formula & space group & case & theory & remark & γ$_{surf}$ [J/m²] \\
\hline
LaOs2RhB2 & Cmmm & (010) surface, another cut & r2SCAN & - & 2.09 \\
silver hafnium chloride (Ag$_{2}$HfCl$_{6}$) & No. 162 & (10$\bar{1}$2) slab & rev-vdW-DF2 & perhaps lowered by a distortion & 0.14 \\
ThAu4Pb & F-43m & (110) surface & r2SCAN & - & 0.80 \\
LiScC & P4/nmm & (001) surface, another cut & r2SCAN & - & 1.48 \\
sodium rhodium zinc arsenide (NaRh$_{2}$ZnAs) & No. 139 & (001) slab & r2SCAN+rVV10 & - & 0.39 \\
(010)-oriented orthorhombic FeS$_{2}$ surface & - & no spin & r2SCAN+rVV10 & - & 1.66 \\
potassium osmium boride (KOs$_{2}$B$_{2}$) & No. 139 & (001) slab, another cut & r2SCAN & - & 0.78 \\
Rh-Hg compound RhHg$_{2}$ & No. 123 & (100) slab, another cut & PBE & - & 0.78 \\
Li-Ir-Bi compound LiIrBi & No. 129 & (001) slab & r2SCAN+rVV10 & - & 0.40 \\
K-Pt-Sn compound K$_{2}$Pt$_{2}$Sn & No. 71 & (001) slab & PBE & - & 0.20 \\
yttrium ruthenium silicide (YRu$_{2}$Si$_{2}$) & No. 139 & (001) slab & r2SCAN & - & 1.63 \\
calcium iridium germanide (Ca$_{3}$Ir$_{4}$Ge$_{4}$) & No. 217 & (110) slab, another cut & r2SCAN+rVV10 & - & 1.60 \\